Relaxed structures from a DFT study of an As vacancy near the interface of pseudomorphic In0.5Al0.5As on In0.5Ga0.5As(001)

They can include metastable forms and reference structures, such as a clean host or a free molecule. Learned potentials proposed many of the starting structures, and made any amorphous part.

A periodic cell (Al24As95Ga24In48, charge +3), relaxed in HSE06:
191
Lattice="11.8138 0 0 0 11.8138 0 0 0 35.1779" pbc="T T T"
As 4.308 1.473 0.702
As 10.215 1.473 0.703
As 1.597 4.449 0.702
As 7.504 4.449 0.703
As 4.308 7.381 0.704
As 10.215 7.38 0.702
As 1.597 10.356 0.703
As 7.504 10.356 0.702
In 5.903 0.004 2.174
In 11.811 0.004 2.175
Ga 2.951 2.958 2.163
Ga 8.858 2.958 2.164
In 5.904 5.911 2.175
In 11.81 5.911 2.174
Ga 2.951 8.865 2.164
Ga 8.857 8.864 2.163
As 1.589 1.483 3.628
As 7.496 1.483 3.628
As 4.316 4.425 3.628
As 10.223 4.425 3.628
As 1.589 7.39 3.628
As 7.496 7.39 3.628
As 4.316 10.332 3.628
As 10.223 10.332 3.628
In 5.904 2.95 5.093
In 11.81 2.95 5.093
Ga 2.951 5.903 5.078
Ga 8.858 5.904 5.077
In 5.904 8.857 5.094
In 11.811 8.857 5.093
Ga 2.95 11.81 5.077
Ga 8.857 11.811 5.078
As 4.315 1.464 6.55
As 10.222 1.465 6.553
As 1.59 4.429 6.552
As 7.497 4.429 6.551
As 4.315 7.37 6.553
As 10.222 7.372 6.551
As 1.59 10.336 6.552
As 7.497 10.336 6.552
Ga 2.95 2.94 7.995
Ga 8.856 2.944 7.997
In 5.906 5.897 8.01
In 11.811 5.897 8.009
Ga 2.95 8.849 7.996
Ga 8.858 8.851 7.996
In 5.904 11.805 8.009
In 11.81 11.803 8.01
As 1.589 1.466 9.478
As 7.496 1.468 9.477
As 4.317 4.407 9.473
As 10.222 4.414 9.475
As 1.588 7.375 9.477
As 7.498 7.375 9.477
As 4.315 10.319 9.474
As 10.222 10.319 9.477
In 5.903 2.934 10.93
In 11.806 2.935 10.925
Ga 2.952 5.885 10.907
Ga 8.862 5.893 10.917
In 5.906 8.848 10.926
In 11.808 8.844 10.93
Ga 2.949 11.791 10.915
Ga 8.857 11.797 10.916
As 4.316 1.443 12.403
As 10.221 1.452 12.402
As 1.587 4.413 12.395
As 7.5 4.414 12.399
As 4.316 7.354 12.389
As 10.22 7.364 12.409
As 1.587 10.32 12.407
As 7.499 10.32 12.404
Ga 2.936 2.916 13.822
Ga 8.855 2.928 13.835
In 0.008 5.892 13.843
In 5.918 5.899 13.837
Ga 2.947 8.818 13.823
Ga 8.861 8.847 13.849
In 5.91 11.789 13.853
In 11.802 11.787 13.853
As 1.584 1.452 15.333
As 7.5 1.456 15.334
As 4.313 4.402 15.289
As 10.23 4.406 15.316
As 1.585 7.37 15.341
As 7.495 7.367 15.341
As 4.319 10.274 15.309
As 10.221 10.312 15.344
In 5.885 2.94 16.733
Ga 2.962 5.86 16.718
Ga 2.931 11.728 16.72
In 11.79 2.92 16.773
Ga 8.895 5.9 16.75
In 5.907 8.841 16.796
In 11.807 8.839 16.799
Ga 8.857 11.792 16.778
As 4.344 1.379 18.194
As 7.526 4.363 18.23
As 10.215 1.453 18.279
As 1.581 4.451 18.273
As 4.256 7.337 18.293
As 10.218 7.363 18.288
As 1.593 10.313 18.281
As 7.503 10.319 18.281
Al 2.61 2.563 19.353
In 6.228 6.191 19.463
Al 8.889 2.943 19.734
Al 8.891 8.877 19.736
In 5.894 11.757 19.746
In 11.802 11.785 19.732
In 11.773 5.88 19.77
Al 2.956 8.875 19.755
As 7.529 1.436 21.17
As 1.576 1.484 21.246
As 10.187 4.418 21.226
As 1.572 7.396 21.206
As 4.298 10.325 21.226
As 10.226 10.334 21.225
As 7.537 7.445 21.284
In 11.771 2.974 22.704
Al 8.895 5.92 22.695
In 5.902 8.922 22.725
In 11.797 8.896 22.737
Al 2.951 11.794 22.672
Al 8.888 11.802 22.699
In 6.228 2.673 23.014
Al 2.609 6.306 23.089
As 4.254 1.495 24.156
As 10.21 1.481 24.17
As 1.575 4.43 24.178
As 7.53 4.524 24.22
As 10.214 7.39 24.175
As 1.595 10.38 24.174
As 7.507 10.379 24.175
As 4.355 7.463 24.258
Al 8.857 8.883 25.642
In 5.905 0.019 25.69
In 11.806 0.023 25.682
Al 2.96 2.997 25.686
Al 8.888 2.973 25.667
In 11.787 5.942 25.712
Al 2.939 8.941 25.693
In 5.891 5.92 25.759
As 1.595 1.517 27.103
As 7.505 1.521 27.103
As 10.218 4.434 27.133
As 1.598 7.43 27.111
As 7.513 7.431 27.118
As 10.21 10.34 27.102
As 4.309 10.374 27.138
As 4.299 4.43 27.151
Al 2.945 0.043 28.592
Al 8.86 0.018 28.568
In 0.008 2.969 28.629
In 5.917 2.962 28.636
Al 2.939 5.941 28.593
Al 8.857 5.933 28.587
In 5.91 8.888 28.626
In 11.804 8.887 28.617
As 10.209 1.476 30.033
As 1.599 4.47 30.046
As 7.51 4.468 30.043
As 4.304 7.395 30.039
As 10.213 7.39 30.041
As 1.597 10.376 30.034
As 7.511 10.379 30.039
As 4.305 1.485 30.052
In 5.905 0.015 31.54
In 11.808 0.016 31.533
Al 2.951 2.977 31.508
Al 8.861 2.968 31.499
In 5.902 5.927 31.535
In 11.807 5.926 31.54
Al 2.948 8.883 31.499
Al 8.858 8.879 31.5
As 1.598 1.504 32.959
As 7.508 1.505 32.961
As 4.307 4.435 32.965
As 10.211 4.429 32.962
As 1.6 7.414 32.96
As 7.507 7.412 32.96
As 4.304 10.337 32.963
As 10.212 10.338 32.962
Al 2.95 0.012 34.417
Al 8.858 0.011 34.419
In 5.905 2.965 34.447
In 11.811 2.963 34.447
Al 2.95 5.921 34.419
Al 8.857 5.917 34.417
In 5.904 8.87 34.446
In 11.811 8.872 34.446

A periodic cell (Al24As95Ga24In48, charge +1), relaxed in HSE06:
191
Lattice="11.8138 0 0 0 11.8138 0 0 0 35.1779" pbc="T T T"
As 4.318 1.484 0.684
As 10.224 1.48 0.689
As 1.605 4.456 0.686
As 7.51 4.455 0.688
As 4.317 7.388 0.69
As 10.225 7.388 0.686
As 1.604 10.362 0.688
As 7.511 10.362 0.687
In 0.003 0.007 2.166
In 5.909 0.009 2.163
Ga 2.957 2.962 2.152
Ga 8.863 2.961 2.154
In 0.003 5.915 2.165
In 5.909 5.914 2.166
Ga 2.957 8.868 2.155
Ga 8.864 8.868 2.153
As 1.597 1.484 3.626
As 7.503 1.483 3.628
As 4.324 4.425 3.627
As 10.231 4.425 3.628
As 1.597 7.39 3.628
As 7.503 7.391 3.627
As 4.325 10.332 3.628
As 10.231 10.332 3.627
In 0.003 2.947 5.103
In 5.909 2.948 5.103
Ga 2.957 5.9 5.088
Ga 8.863 5.901 5.087
In 0.002 8.854 5.103
In 5.909 8.853 5.105
Ga 2.956 11.808 5.086
Ga 8.864 11.808 5.088
As 4.323 1.457 6.564
As 10.231 1.457 6.567
As 1.598 4.423 6.566
As 7.503 4.424 6.566
As 4.324 7.362 6.569
As 10.23 7.365 6.564
As 1.597 10.331 6.566
As 7.504 10.33 6.566
Ga 2.957 2.932 8.024
Ga 8.863 2.934 8.024
In 0.002 5.888 8.036
In 5.909 5.883 8.045
Ga 2.955 8.84 8.024
Ga 8.864 8.84 8.024
In 0.002 11.792 8.042
In 5.909 11.794 8.037
As 1.598 1.455 9.506
As 7.502 1.456 9.503
As 4.324 4.389 9.51
As 10.23 4.4 9.501
As 1.594 7.363 9.504
As 7.506 7.363 9.506
As 4.323 10.306 9.501
As 10.23 10.303 9.508
In 0.002 2.923 10.97
In 5.909 2.909 10.986
Ga 2.954 5.871 10.957
Ga 8.868 5.875 10.962
In 0.001 8.824 10.981
In 5.91 8.83 10.971
Ga 2.958 11.778 10.962
Ga 8.859 11.78 10.96
As 10.228 1.437 12.435
As 1.591 4.398 12.443
As 7.504 4.398 12.44
As 4.323 7.335 12.431
As 1.6 10.3 12.445
As 7.501 10.303 12.445
As 4.329 1.412 12.458
As 10.231 7.337 12.454
Ga 2.959 2.909 13.885
Ga 8.862 2.909 13.892
In 0.004 5.86 13.929
In 5.914 5.872 13.905
Ga 2.959 8.801 13.891
Ga 8.856 8.816 13.903
In 5.904 11.738 13.941
In 11.809 11.769 13.898
As 1.599 1.431 15.363
As 7.498 1.438 15.371
As 4.32 4.384 15.364
As 10.205 4.388 15.391
As 1.608 7.34 15.394
As 7.492 7.344 15.392
As 4.345 10.198 15.41
As 10.228 10.284 15.37
In 11.802 2.895 16.817
In 5.94 2.953 16.825
Ga 3.009 5.88 16.839
In 0 8.811 16.841
Ga 2.948 11.707 16.77
Ga 8.856 11.759 16.815
Ga 8.831 5.867 16.863
In 5.896 8.708 16.96
As 4.361 1.366 18.219
As 10.227 1.418 18.289
As 1.582 4.432 18.303
As 10.218 7.345 18.315
As 1.613 10.276 18.306
As 7.495 10.297 18.308
As 7.458 4.417 18.366
As 4.363 7.162 18.495
Al 2.678 2.597 19.418
Al 8.851 2.901 19.718
In 11.794 11.737 19.748
In 11.768 5.859 19.808
Al 3.002 8.816 19.757
Al 8.829 8.807 19.762
In 5.939 11.781 19.799
In 5.794 5.52 20.153
As 1.558 1.466 21.231
As 7.459 1.541 21.23
As 10.145 4.416 21.228
As 7.455 7.334 21.216
As 1.565 7.404 21.214
As 4.303 10.327 21.228
As 10.161 10.332 21.224
In 5.807 3.347 22.328
Al 2.999 0.047 22.675
Al 8.833 0.054 22.68
In 11.771 2.995 22.669
Al 8.847 5.958 22.712
In 5.95 8.895 22.674
In 11.795 8.932 22.72
Al 2.714 6.248 22.996
As 4.361 1.687 23.953
As 10.217 1.497 24.146
As 1.579 4.454 24.146
As 7.465 4.462 24.1
As 1.617 10.411 24.142
As 7.502 10.397 24.149
As 10.22 7.423 24.16
As 4.368 7.481 24.233
In 5.896 0.157 25.515
In 0.006 0.045 25.637
Al 3 2.993 25.577
Al 8.835 2.992 25.571
Al 8.86 8.913 25.612
Al 2.955 8.965 25.648
In 5.944 5.911 25.66
In 11.798 5.968 25.662
As 1.621 1.547 27.049
As 4.339 10.459 27.035
As 7.503 1.537 27.059
As 4.307 4.457 27.081
As 10.196 4.45 27.06
As 7.513 7.446 27.082
As 1.611 7.45 27.08
As 10.221 10.37 27.078
Al 8.857 0.044 28.523
Al 2.961 0.065 28.529
In 0.006 2.999 28.542
Al 2.958 5.953 28.537
Al 8.864 5.95 28.535
In 5.905 8.941 28.529
In 5.912 2.991 28.563
In -0.001 8.905 28.57
As 4.313 1.509 30.013
As 10.221 1.505 29.989
As 1.602 4.482 30
As 7.513 4.481 30.003
As 4.318 7.432 29.984
As 10.22 7.406 30.009
As 1.613 10.396 29.995
As 7.513 10.392 30.001
In 0.002 0.036 31.48
In 5.91 0.033 31.491
Al 2.954 2.992 31.464
Al 8.867 2.986 31.458
In 0.004 5.938 31.493
In 5.909 5.953 31.476
Al 2.958 8.899 31.456
Al 8.861 8.894 31.46
As 1.605 1.516 32.933
As 7.517 1.516 32.933
As 10.22 4.444 32.936
As 4.315 4.457 32.928
As 1.61 7.425 32.931
As 7.513 7.423 32.934
As 4.314 10.353 32.936
As 10.222 10.355 32.93
Al 2.955 0.022 34.393
Al 8.865 0.021 34.392
In 0.003 2.973 34.418
In 5.91 2.979 34.41
Al 2.957 5.931 34.393
Al 8.863 5.927 34.393
In 0.003 8.883 34.413
In 5.909 8.881 34.417

A periodic cell (Al24As95Ga24In48, net moment 1 μB), relaxed in HSE06:
191
Lattice="11.8138 0 0 0 11.8138 0 0 0 35.1779" pbc="T T T"
As 4.313 1.48 0.68
As 10.218 1.476 0.684
As 1.599 4.452 0.683
As 7.504 4.45 0.682
As 4.312 7.384 0.684
As 10.22 7.385 0.682
As 1.598 10.357 0.683
As 7.506 10.358 0.684
In 0 0.006 2.163
In 5.907 0.007 2.161
Ga 2.954 2.959 2.15
Ga 8.86 2.958 2.151
In 0 5.913 2.163
In 5.907 5.912 2.163
Ga 2.954 8.865 2.152
Ga 8.861 8.866 2.151
As 1.596 1.481 3.626
As 7.502 1.481 3.627
As 4.323 4.422 3.627
As 10.23 4.422 3.626
As 1.596 7.388 3.628
As 7.502 7.388 3.626
As 4.324 10.329 3.626
As 10.23 10.329 3.627
In 0.005 2.947 5.107
In 5.911 2.947 5.107
Ga 2.959 5.899 5.092
Ga 8.865 5.899 5.089
In 0.004 8.854 5.107
In 5.911 8.852 5.108
Ga 2.958 11.806 5.089
Ga 8.865 11.806 5.091
As 4.327 1.454 6.566
As 10.235 1.454 6.569
As 1.601 4.421 6.57
As 7.507 4.423 6.568
As 4.328 7.36 6.571
As 10.233 7.362 6.567
As 1.6 10.33 6.568
As 7.508 10.329 6.569
Ga 2.965 2.93 8.033
Ga 8.869 2.934 8.032
In 0.008 5.889 8.047
Ga 2.961 8.84 8.032
Ga 8.87 8.84 8.033
In 5.915 11.794 8.047
In 5.915 5.883 8.054
In 0.008 11.793 8.051
As 1.606 1.455 9.513
As 7.51 1.457 9.509
As 4.334 4.386 9.516
As 10.238 4.398 9.508
As 1.602 7.364 9.51
As 7.513 7.363 9.511
As 4.331 10.303 9.509
As 10.239 10.301 9.513
In 0.014 2.925 10.986
In 5.923 2.912 11.003
Ga 2.964 5.87 10.968
Ga 8.876 5.875 10.976
In 0.013 8.827 10.997
In 5.918 8.828 10.987
Ga 2.968 11.779 10.977
Ga 8.871 11.783 10.972
As 10.241 1.436 12.445
As 4.335 7.329 12.441
As 7.511 10.306 12.449
As 4.338 1.417 12.466
As 1.603 4.402 12.453
As 7.52 4.4 12.456
As 10.243 7.335 12.461
As 1.613 10.3 12.459
Ga 2.973 2.916 13.91
Ga 8.889 2.915 13.919
In 0.015 5.86 13.949
In 5.92 5.862 13.929
Ga 2.975 8.797 13.913
Ga 8.87 8.819 13.912
In 0.015 11.778 13.92
In 5.916 11.742 13.954
As 1.613 1.441 15.38
As 7.51 1.446 15.377
As 4.33 4.383 15.393
As 10.25 4.374 15.422
As 1.624 7.331 15.411
As 7.508 7.344 15.392
As 4.351 10.213 15.416
As 10.245 10.285 15.375
Ga 2.972 11.738 16.806
Ga 8.876 11.772 16.819
In 0.064 2.916 16.897
In 5.934 2.922 16.864
Ga 2.989 5.854 16.892
Ga 8.856 5.865 16.861
In 0.018 8.813 16.855
In 5.91 8.722 16.95
As 4.342 1.384 18.266
As 10.236 1.432 18.294
As 10.243 7.334 18.32
As 1.617 10.293 18.311
As 7.523 10.29 18.296
As 1.69 4.364 18.405
As 7.471 4.426 18.353
As 4.364 7.2 18.481
Al 8.849 2.909 19.726
Al 3.071 2.808 19.821
In 0.002 5.828 19.783
Al 3.005 8.839 19.766
Al 8.867 8.824 19.759
In 0.002 11.772 19.763
In 5.954 11.781 19.761
In 5.848 5.621 20.117
As 1.57 1.457 21.226
As 7.423 1.561 21.22
As 10.162 4.419 21.222
As 1.557 7.417 21.21
As 7.5 7.383 21.225
As 4.303 10.352 21.23
As 10.16 10.361 21.217
In 5.562 3.329 22.094
In 11.78 2.963 22.649
Al 2.956 0.045 22.691
Al 8.805 0.072 22.667
Al 8.816 5.917 22.707
In 5.938 8.906 22.661
In 11.762 8.924 22.709
Al 2.701 6.254 22.988
As 4.338 1.677 23.953
As 7.357 4.383 23.984
As 10.194 1.505 24.139
As 1.566 4.454 24.138
As 1.59 10.384 24.15
As 7.489 10.403 24.147
As 10.191 7.404 24.151
As 4.363 7.479 24.226
In 5.878 0.162 25.501
Al 8.776 3.009 25.514
In 11.796 0.043 25.616
Al 2.985 2.988 25.564
In 5.95 5.873 25.6
In 11.781 5.962 25.644
Al 8.842 8.905 25.598
Al 2.941 8.951 25.643
As 1.599 1.541 27.04
As 7.49 1.539 27.046
As 10.162 4.444 27.03
As 4.323 10.456 27.028
As 4.297 4.46 27.066
As 1.596 7.438 27.078
As 7.489 7.426 27.056
As 10.203 10.365 27.07
Al 8.84 0.043 28.506
Al 2.943 0.061 28.515
In 5.896 2.989 28.541
In 11.79 2.996 28.512
Al 2.948 5.943 28.525
Al 8.847 5.945 28.513
In 5.89 8.927 28.503
In 11.799 8.901 28.553
As 4.3 1.506 30.002
As 10.205 1.502 29.981
As 1.583 4.47 29.985
As 7.5 4.475 29.993
As 4.306 7.427 29.977
As 10.205 7.4 29.996
As 1.599 10.389 29.988
As 7.497 10.381 29.985
Al 8.854 2.983 31.447
Al 2.947 8.895 31.447
Al 8.849 8.89 31.447
In 5.899 0.027 31.472
In 11.804 0.034 31.466
Al 2.94 2.987 31.451
In 5.899 5.949 31.462
In 11.806 5.934 31.475
As 1.595 1.51 32.928
As 7.505 1.509 32.925
As 10.211 4.441 32.929
As 4.304 4.453 32.919
As 1.599 7.418 32.923
As 7.504 7.418 32.928
As 4.305 10.35 32.929
As 10.211 10.352 32.922
Al 2.948 0.018 34.386
Al 8.857 0.018 34.384
In 5.901 2.976 34.399
In 11.809 2.971 34.409
Al 2.95 5.928 34.385
Al 8.856 5.924 34.386
In 5.902 8.879 34.408
In 11.809 8.88 34.403

A periodic cell (Al24As95Ga24In48, charge -1), relaxed in HSE06:
191
Lattice="11.8138 0 0 0 11.8138 0 0 0 35.1779" pbc="T T T"
As 4.316 1.477 0.675
As 10.221 1.474 0.677
As 1.603 4.449 0.674
As 7.505 4.446 0.674
As 4.316 7.383 0.677
As 10.223 7.383 0.676
As 1.599 10.354 0.676
As 7.508 10.355 0.676
Ga 2.956 2.959 2.145
Ga 8.861 2.957 2.146
Ga 2.955 8.864 2.147
Ga 8.863 8.865 2.146
In 0.001 0.004 2.157
In 5.909 0.005 2.157
In 0.003 5.911 2.157
In 5.909 5.91 2.157
As 1.593 1.484 3.625
As 7.5 1.483 3.627
As 4.322 4.424 3.626
As 10.228 4.424 3.626
As 1.593 7.39 3.627
As 7.5 7.39 3.625
As 4.322 10.331 3.626
As 10.228 10.331 3.626
In 0.002 2.949 5.111
In 5.908 2.95 5.111
Ga 2.955 5.902 5.095
Ga 8.86 5.903 5.094
In 0.001 8.857 5.111
In 5.908 8.855 5.111
Ga 2.954 11.81 5.093
Ga 8.862 11.81 5.094
As 4.32 1.461 6.573
As 10.228 1.461 6.575
As 1.595 4.428 6.576
As 7.497 4.432 6.577
As 4.32 7.367 6.577
As 10.226 7.369 6.574
As 1.592 10.338 6.575
As 7.501 10.336 6.575
Ga 2.958 2.939 8.047
Ga 8.862 2.942 8.044
Ga 2.953 8.848 8.043
Ga 8.861 8.848 8.046
In 0 5.895 8.059
In 5.903 5.894 8.07
In -0.001 11.801 8.065
In 5.908 11.802 8.06
As 1.593 1.468 9.525
As 7.5 1.468 9.521
As 4.319 4.399 9.534
As 10.227 4.408 9.521
As 1.59 7.376 9.521
As 7.499 7.377 9.526
As 4.32 10.314 9.52
As 10.226 10.312 9.529
In 0.002 2.938 11.011
In 5.92 2.931 11.024
Ga 2.942 5.881 10.994
Ga 8.861 5.885 10.996
In 0 8.837 11.018
In 5.906 8.845 11.014
Ga 2.957 11.792 10.994
Ga 8.858 11.796 10.998
As 4.319 1.446 12.473
As 10.225 1.455 12.469
As 1.569 4.429 12.486
As 7.517 4.412 12.484
As 4.324 7.336 12.456
As 10.223 7.348 12.477
As 1.599 10.315 12.472
As 7.492 10.33 12.478
Ga 2.959 2.945 13.933
Ga 2.956 8.8 13.929
Ga 8.852 8.829 13.941
In 0.003 11.795 13.942
Ga 8.887 2.934 13.974
In 5.906 5.871 13.96
In 11.772 5.87 14.005
In 5.901 11.793 13.978
As 1.59 1.476 15.39
As 7.486 1.491 15.423
As 4.325 4.39 15.423
As 1.598 7.336 15.425
As 7.502 7.341 15.418
As 4.327 10.246 15.398
As 10.228 10.304 15.389
As 10.209 4.391 15.52
Ga 2.949 11.76 16.799
Ga 8.872 11.807 16.841
Ga 2.972 5.862 16.92
In 5.91 8.776 16.918
In 11.804 8.818 16.874
In 0.089 2.947 16.974
In 5.939 2.98 16.96
Ga 8.754 5.851 16.997
As 4.353 1.346 18.256
As 10.188 1.496 18.322
As 10.247 7.318 18.348
As 7.546 10.284 18.288
As 1.555 10.361 18.292
As 4.313 7.323 18.406
As 1.773 4.34 18.493
As 7.268 4.546 18.583
Al 2.94 8.899 19.723
In 11.767 0.001 19.779
Al 8.785 2.978 19.765
In 0.054 5.846 19.814
Al 8.87 8.816 19.773
In 5.971 11.749 19.76
Al 3.209 2.739 19.931
In 5.419 5.906 20.418
As 1.583 1.421 21.239
As 7.447 1.519 21.231
As 10.199 4.417 21.233
As 1.611 7.436 21.204
As 7.49 7.391 21.226
As 4.314 10.328 21.228
As 10.18 10.332 21.229
In 5.29 2.956 21.991
Al 3.237 6.115 22.531
Al 8.854 0.065 22.669
In 0.06 3.005 22.669
Al 8.778 5.871 22.686
In 5.981 8.928 22.705
In 11.783 8.855 22.695
Al 2.932 11.779 22.706
As 7.259 4.3 23.865
As 4.304 1.526 24.049
As 1.783 4.539 23.964
As 10.236 1.532 24.116
As 10.192 7.349 24.127
As 4.378 7.494 24.205
As 1.562 10.331 24.164
As 7.553 10.41 24.168
Al 8.757 3.024 25.439
Al 2.979 3.003 25.515
In 0.091 5.921 25.505
In 5.968 5.864 25.513
In 11.801 0.045 25.601
In 5.917 0.097 25.552
Al 2.955 8.914 25.625
Al 8.88 8.87 25.587
As 10.209 4.453 26.933
As 1.61 1.545 27.02
As 7.522 1.546 27.031
As 4.32 4.457 27.027
As 7.503 7.392 27.027
As 4.325 10.412 27.043
As 1.61 7.404 27.059
As 10.22 10.354 27.061
Al 8.855 0.035 28.488
Al 2.956 0.06 28.494
In 5.907 2.99 28.505
In 11.778 2.991 28.463
Al 2.966 5.917 28.498
Al 8.891 5.927 28.455
In 0.007 8.879 28.523
In 5.907 8.884 28.485
As 4.315 1.506 29.985
As 10.217 1.497 29.968
As 1.585 4.45 29.959
As 7.531 4.466 29.958
As 4.315 7.401 29.97
As 10.218 7.388 29.974
As 1.613 10.377 29.97
As 7.506 10.364 29.965
In 0.003 0.024 31.441
In 5.909 0.016 31.445
Al 2.946 2.979 31.429
Al 8.864 2.976 31.427
In 0.006 5.922 31.448
In 5.924 5.93 31.435
Al 2.96 8.884 31.428
Al 8.862 8.879 31.424
As 1.603 1.501 32.916
As 7.511 1.501 32.91
As 4.314 4.446 32.903
As 10.219 4.438 32.917
As 1.606 7.41 32.911
As 7.514 7.409 32.916
As 4.313 10.346 32.917
As 10.218 10.347 32.908
Al 2.955 0.012 34.375
Al 8.863 0.013 34.371
In 0.001 2.965 34.393
In 5.906 2.967 34.383
Al 2.959 5.922 34.37
Al 8.864 5.919 34.375
In 0.001 8.873 34.387
In 5.91 8.872 34.392

A periodic cell (Al24As95Ga24In48, charge -2, net moment 1 μB), relaxed in HSE06:
191
Lattice="11.8138 0 0 0 11.8138 0 0 0 35.1779" pbc="T T T"
As 4.315 1.483 0.677
As 10.221 1.48 0.681
As 1.6 4.451 0.68
As 7.506 4.451 0.679
As 4.316 7.388 0.682
As 10.223 7.388 0.679
As 1.599 10.357 0.68
As 7.507 10.359 0.681
Ga 2.955 2.96 2.146
Ga 8.862 2.96 2.146
Ga 2.955 8.866 2.147
Ga 8.863 8.867 2.146
In 0.001 0.006 2.156
In 5.908 0.009 2.155
In 0.002 5.914 2.156
In 5.909 5.913 2.157
As 1.597 1.481 3.625
As 7.504 1.482 3.625
As 4.325 4.422 3.625
As 10.233 4.423 3.625
As 1.597 7.388 3.627
As 7.504 7.388 3.625
As 4.326 10.329 3.624
As 10.232 10.329 3.626
In 0.006 2.946 5.108
In 5.912 2.946 5.108
Ga 2.96 5.898 5.092
Ga 8.867 5.899 5.09
In 0.006 8.853 5.108
In 5.912 8.853 5.109
Ga 2.959 11.805 5.089
Ga 8.866 11.806 5.091
As 4.329 1.45 6.566
As 10.236 1.453 6.57
As 1.603 4.421 6.571
As 7.509 4.423 6.568
As 4.33 7.359 6.571
As 10.236 7.36 6.568
As 1.602 10.329 6.569
As 7.509 10.329 6.57
Ga 2.966 2.927 8.038
Ga 8.87 2.933 8.039
Ga 2.963 8.838 8.039
Ga 8.871 8.838 8.039
In 0.009 5.886 8.056
In 5.918 5.883 8.06
In 0.01 11.792 8.058
In 5.915 11.793 8.057
As 1.606 1.454 9.515
As 7.51 1.458 9.513
As 4.338 4.381 9.512
As 10.24 4.394 9.513
As 1.605 7.362 9.514
As 7.514 7.363 9.515
As 4.332 10.299 9.514
As 10.241 10.297 9.514
In 0.015 2.92 11.005
In 5.924 2.914 11.019
Ga 2.969 5.861 10.977
Ga 8.876 5.873 10.991
In 0.013 8.824 11.01
In 5.92 8.826 11.006
Ga 2.967 11.775 10.991
Ga 8.872 11.779 10.983
As 4.342 7.313 12.444
As 4.335 1.418 12.467
As 10.24 1.428 12.45
As 1.61 4.398 12.456
As 7.522 4.401 12.466
As 10.246 7.33 12.466
As 1.613 10.297 12.464
As 7.514 10.308 12.456
Ga 2.972 2.91 13.937
Ga 8.889 2.91 13.941
Ga 2.977 8.78 13.922
Ga 8.872 8.816 13.932
In 0.015 11.774 13.944
In 0.02 5.854 13.966
In 5.926 5.86 13.965
In 5.919 11.753 13.97
As 1.607 1.435 15.395
As 7.503 1.455 15.394
As 4.335 4.373 15.409
As 10.262 4.361 15.424
As 1.626 7.323 15.418
As 7.521 7.346 15.411
As 4.354 10.206 15.393
As 10.243 10.28 15.39
Ga 2.979 11.712 16.81
Ga 8.87 11.775 16.848
In 0.062 2.912 16.941
In 5.926 2.92 16.926
Ga 2.991 5.843 16.927
Ga 8.87 5.844 16.887
In 0.018 8.801 16.881
In 5.919 8.752 16.962
As 4.337 1.327 18.259
As 10.21 1.437 18.319
As 10.26 7.314 18.343
As 1.608 10.289 18.32
As 7.523 10.306 18.326
As 1.702 4.338 18.426
As 7.481 4.439 18.377
As 4.373 7.237 18.456
In 5.992 0.022 19.84
Al 8.807 2.894 19.801
In 0.055 5.841 19.836
Al 2.991 8.822 19.79
Al 8.888 8.831 19.776
In 11.772 11.741 19.779
Al 3.079 2.735 19.856
In 5.884 5.731 20.136
As 1.517 1.406 21.218
As 10.181 4.421 21.235
As 4.308 10.351 21.234
As 7.308 1.697 21.341
As 1.674 7.334 21.277
As 7.55 7.422 21.266
As 10.171 10.326 21.256
In 4.789 3.6 21.812
Al 8.771 0.124 22.622
Al 2.95 0.049 22.699
In 11.808 2.97 22.678
In 0.013 8.852 22.697
In 5.923 8.896 22.7
Al 3.111 5.901 22.783
Al 8.8 5.872 22.752
As 4.323 1.718 23.923
As 7.302 4.305 23.919
As 10.181 1.517 24.138
As 1.578 4.483 24.149
As 7.496 10.429 24.138
As 10.192 7.406 24.152
As 4.35 7.457 24.234
As 1.591 10.371 24.152
In 5.872 0.206 25.453
Al 2.95 2.975 25.542
Al 8.767 3.07 25.481
In 5.998 5.866 25.532
In 11.789 0.048 25.584
In 11.794 5.958 25.617
Al 2.959 8.938 25.624
Al 8.843 8.919 25.581
As 7.501 1.556 27.028
As 4.302 4.472 27.03
As 10.169 4.462 27.041
As 4.328 10.475 27.011
As 1.586 1.529 27.051
As 1.603 7.437 27.075
As 7.497 7.429 27.051
As 10.203 10.376 27.068
Al 2.945 0.061 28.503
Al 8.834 0.056 28.486
In 5.89 3.002 28.495
In 11.787 3.003 28.494
Al 2.962 5.938 28.498
Al 8.851 5.956 28.503
In 5.892 8.937 28.463
In 11.805 8.902 28.526
As 4.304 1.518 29.993
As 10.201 1.51 29.981
As 1.593 4.469 29.98
As 7.497 4.475 29.985
As 4.311 7.436 29.965
As 10.21 7.413 29.998
As 1.601 10.386 29.988
As 7.498 10.382 29.977
In 5.899 0.033 31.445
In 11.804 0.038 31.443
Al 2.945 2.991 31.439
Al 8.85 2.989 31.435
In 5.9 5.954 31.436
Al 2.952 8.894 31.434
Al 8.851 8.898 31.436
In -0.001 5.935 31.451
As 1.597 1.509 32.923
As 7.504 1.508 32.922
As 10.214 4.449 32.923
As 4.307 4.461 32.917
As 1.603 7.416 32.922
As 7.506 7.418 32.923
As 4.308 10.357 32.923
As 10.214 10.36 32.921
Al 2.95 0.02 34.377
Al 8.857 0.022 34.377
In 5.902 2.979 34.385
In 11.81 2.974 34.392
Al 2.953 5.929 34.379
Al 8.858 5.928 34.377
In 5.904 8.882 34.392
In 11.811 8.882 34.387
